| Formula | Space group | System | Theory | Remark | Orientation-averaged phonon thermal conductivity at 750 K from the Boltzmann transport equation using r²SCAN and a modified mass for one element [W/(m K)] | Lattice thermal conductivity along the most conductive direction at 750 K (BTE, r2SCAN, atomic mass of one element changed) [W/(m K)] | Lattice thermal conductivity along the least conductive direction at 750 K (BTE, r2SCAN, one element's atomic mass modified) [W/(m K)] | κ$_L$,max/κ$_L$,min at 750 K (r²SCAN, BTE, mass of one element modified) | κ$_{lat}$ (avg., isotopically pure, 750 K, r2SCAN-BTE, mass of one element modified) [W/(m K)] | BTE-calculated LTC along the a axis at 750 K using r2SCAN with one element assigned a different mass [W/(m K)] |
|---|---|---|---|---|---|---|---|---|---|---|
| BeZnGe2As4 | I-42m | temperature: 750, mass of: As, mass: 45.8 | Boltzmann equation in r²SCAN+rVV10, with As's mass set to 45.8 | without scattering by electrons | 10.48 | 11.29 | 8.84 | 1.28 | 10.78 | 11.29 |